We ran harmonic transition-state theory on optB88-vdW//rev-vdW-DF2 on *CHCHCC → *C2H2 + *C2 on the Si-terminated (111) facet of CoSi2 (remark: the same calculation in rev-vdW-DF2 missed its lab check on barriers) and found that its log10 of the forward rate coefficient in s⁻¹ at 200 °C is 2.0, its log10 of the forward rate coefficient in s⁻¹ at 300 °C is 3.9, its log10 of the forward rate coefficient in s⁻¹ at 400 °C is 5.3 and its log₁₀(k_−1/s⁻¹), reverse step, per site with θ = 1 for each reacting adsorbate, T = 300 °C is 4.7.
When the reaction SiN(C(CH3)(NCH3))(CH3)* → Me-amd* + Si* on Si-terminated IrSi(011) (axes b < a < c) (Me-amd: N,N'-dimethylacetamidinate) is calculated with harmonic transition-state theory on RPBE//rev-vdW-DF2, the log10 of the forward rate coefficient in s⁻¹ at 200 °C is 0.5, the log10 of the forward rate coefficient in s⁻¹ at 300 °C is 2.7, the log10 of the forward rate coefficient in s⁻¹ at 400 °C is 4.2 and the log₁₀(k_−1/s⁻¹), reverse step, per site with θ = 1 for each reacting adsorbate, T = 300 °C is 6.1.
When the reaction Ru(dmpd)2* → Ru(dmpd)* + dmpd* on Ru(10-15) (dmpd: 2,4-dimethylpentadienyl) is calculated with harmonic transition-state theory on optB88-vdW//rev-vdW-DF2 (remark: the same calculation in rev-vdW-DF2 missed its lab check on barriers; DFT didn't follow the whole path), the log10 of the forward rate coefficient in s⁻¹ at 200 °C is 11.1, the log10 of the forward rate coefficient in s⁻¹ at 300 °C is 11.3, the log10 of the forward rate coefficient in s⁻¹ at 400 °C is 11.4, the log₁₀(k_−1/s⁻¹), reverse step, per site with θ = 1 for each reacting adsorbate, T = 300 °C is -9.8 and the log10 γ at 300 °C, γ = reaction probability per gas-surface collision is 0.0.
When the formation of Ta(HCl)(NH)Cl3* from Ta(NH2)Cl4* on the N-terminated (10-11) facet of ε-phase TaN is calculated with harmonic transition-state theory on rev-vdW-DF2 (remark: this method missed its lab check on barriers; a bond is so stretched that an adsorbate may be little more than its pieces; the barrier may be far too high, as the path may not begin at the reactant's lowest pose), the log10 of the forward rate coefficient in s⁻¹ at 200 °C is -3.2, the log10 of the forward rate coefficient in s⁻¹ at 300 °C is -0.2 and the log10 of the forward rate coefficient in s⁻¹ at 400 °C is 1.8.
When the hydrogenation of hfac* by H2O* to hfacH* and OH* on Ir(111) (Hhfac: hexafluoroacetylacetone (enol), hfac: hexafluoroacetylacetonate) is calculated with harmonic transition-state theory on optB88-vdW//rev-vdW-DF2 (remark: the same calculation in rev-vdW-DF2 missed its lab check on barriers; a lower minimum lies just before the saddle), the base-10 logarithm of the per-site forward rate constant in s⁻¹ at 200 °C and unit coverages is 9.1, the base-10 logarithm of the per-site forward rate constant in s⁻¹ at 300 °C and unit coverages is 9.5 and the base-10 logarithm of the per-site forward rate constant in s⁻¹ at 400 °C and unit coverages is 9.8.
When the reaction CH3NCH2* → CH3NCH* + H* on Al-terminated Al3Ta(110) is calculated with harmonic transition-state theory on r2SCAN+rVV10//rev-vdW-DF2 (remark: the same calculation in rev-vdW-DF2 missed its lab check on barriers), the log10 of the forward rate coefficient in s⁻¹ at 200 °C is 3.1, the log10 of the forward rate coefficient in s⁻¹ at 300 °C is 4.9, the log10 of the forward rate coefficient in s⁻¹ at 400 °C is 6.2 and the log10 γ at 300 °C, γ = reaction probability per gas-surface collision is 0.0.
When the reaction H2O* + Cl* → HCl* + OH* on Mo(321) is calculated with harmonic transition-state theory on r2SCAN+rVV10//rev-vdW-DF2 (remark: the same calculation in rev-vdW-DF2 missed its lab check on barriers), the base-10 logarithm of the per-site forward rate constant in s⁻¹ at 200 °C and unit coverages is 1.6, the base-10 logarithm of the per-site forward rate constant in s⁻¹ at 300 °C and unit coverages is 3.4, the base-10 logarithm of the per-site forward rate constant in s⁻¹ at 400 °C and unit coverages is 4.7 and the log₁₀(k_−1/s⁻¹), reverse step, per site with θ = 1 for each reacting adsorbate, T = 300 °C is 12.1.
We ran harmonic transition-state theory on r2SCAN+rVV10//rev-vdW-DF2 on the reaction Al(acac)(CH3)2* → Al(CH3)2* + acac* on Rh(111) (acac: acetylacetonate) (remark: the same calculation in rev-vdW-DF2 missed its lab check on barriers; a bond is so stretched that an adsorbate may be little more than its pieces; the slab's lower magnetic state isn't used) and found that its log10 of the forward rate coefficient in s⁻¹ at 200 °C is 1.7, its log10 of the forward rate coefficient in s⁻¹ at 300 °C is 4.0 and its log10 of the forward rate coefficient in s⁻¹ at 400 °C is 5.6.
We ran harmonic transition-state theory on r2SCAN+rVV10//rev-vdW-DF2 on the elementary step MoOCl2* + * → MoOCl* + Cl* on Mo3Si(110) with Si termination (remark: the same calculation in rev-vdW-DF2 missed its lab check on barriers; the saddle is mainly another motion than the bond's breaking) and found that its log10 of the forward rate coefficient in s⁻¹ at 200 °C is 11.5, its log10 of the forward rate coefficient in s⁻¹ at 300 °C is 11.7, its log10 of the forward rate coefficient in s⁻¹ at 400 °C is 11.9 and its log₁₀(k_−1/s⁻¹), reverse step, per site with θ = 1 for each reacting adsorbate, T = 300 °C is 10.3.
When the reaction CH3C(CH2)C(CH3)CH3* → dmbd* + H* on Al-terminated RuAl(100) (dmbd: 2,3-dimethylbutadiene) is calculated with harmonic transition-state theory on r2SCAN+rVV10//rev-vdW-DF2 (remark: the same calculation in rev-vdW-DF2 missed its lab check on barriers), the log10 of the forward rate coefficient in s⁻¹ at 200 °C is 1.4, the log10 of the forward rate coefficient in s⁻¹ at 300 °C is 3.4, the log10 of the forward rate coefficient in s⁻¹ at 400 °C is 4.8 and the log₁₀(k_−1/s⁻¹), reverse step, per site with θ = 1 for each reacting adsorbate, T = 300 °C is 4.0.
When the reaction SiI2OCH3* → CH3O* + SiI2* on Si-terminated NbSi2(10-12) is calculated with harmonic transition-state theory on r2SCAN+rVV10//rev-vdW-DF2 (remark: the same calculation in rev-vdW-DF2 missed its lab check on barriers), the log10 of the forward rate coefficient in s⁻¹ at 200 °C is 9.8, the log10 of the forward rate coefficient in s⁻¹ at 300 °C is 10.3 and the log10 of the forward rate coefficient in s⁻¹ at 400 °C is 10.6.
When the reaction cyclo[C(CHCH3)CHCHCHCH]* → cyclo[C(CCH3)CHCHCHCH]* + H* on Al/Ni-terminated NiAl(110) is calculated with harmonic transition-state theory on rev-vdW-DF2 (remark: this method missed its lab check on barriers), the log10 of the forward rate coefficient in s⁻¹ at 200 °C is 3.0, the log10 of the forward rate coefficient in s⁻¹ at 300 °C is 4.8, the log10 of the forward rate coefficient in s⁻¹ at 400 °C is 6.1, the log₁₀(k_−1/s⁻¹), reverse step, per site with θ = 1 for each reacting adsorbate, T = 300 °C is 8.2 and the log10 γ at 300 °C, γ = reaction probability per gas-surface collision is -2.3.